First-principles data

r2SCAN ΔSCF on r2SCAN+rVV10 geometries gives a surface Cu atom (bonded to H and 9 Cu, and to Si of the adsorbate; 0.1 Å above the adsorbate-free surface's top heavy atom) beside intact adsorbed SiH3 on bare Cu(111) (coverage 1.14 per nm²) (remark: its lab check passed, but had no case like this) a Cu 2p3/2 binding energy (referenced to the Fermi level, calibrated to one measured line) of 932.98 eV, an EB(Cu 2p3/2) − EB(substrate Cu 2p3/2) of 0.18 eV, a Cu 2p3/2 BE shift from the substrate line (initial-state part only) of 0.26 eV and a ΔBE_final(Cu 2p3/2) vs. substrate peak of -0.08 eV.